Calculated properties

formula  space group  case  functional  Δμ_tot of the cell upon incorporation of a single H atom [μ_B]
Sc3Ni2In4  P-6, #174  H at an interstitial site  BEEF-vdW  0.00
BaPdSi  P213  interstitial H  MS2  0.00
Ti6N  P-31m, #162  H at an interstitial site  r2SCAN meta-GGA  0.00